Simulation summary

compound & symmetry & method & binding energy of a hydrogen-like donor [meV] & orbital radius of a hydrogen-like donor [Å] & static permittivity that screens a point charge \\
\hline
NaLuO2 & C2/m & PBEsol & 23.39 & 17.6 & 17.3 \\
double perovskite Ba2MgTeO6 & - & r2SCAN & 34.09 & 14.6 & 14.3 \\